Formula  Symmetry  Method  Remark  Highest phonon wavenumber at q = 0 (without LO–TO splitting) [1/cm]
BiN2F5  Immm, no. 71  r2SCAN+rVV10  without LO-TO splitting  2414